Simulation summary

| compound | space group | case | functional | work function [eV] |
|---|---|---|---|---|
| cubic Co2MoAl | Fm-3m, cubic | (1 1 0) surface plane | r2SCAN meta-GGA | 4.83 |
| rhombohedral Ta2WC3 | R-3m, rhombohedral | (10-11) surface plane | r2SCAN meta-GGA | 4.87 |
| rhombohedral GaVO2 | R-3m, rhombohedral | (0001) surface plane | r2SCAN meta-GGA | 4.27 |
| cubic LaPd3Se4 | Pm-3n, cubic | (2 1 1) surface plane | r2SCAN meta-GGA | 4.88 |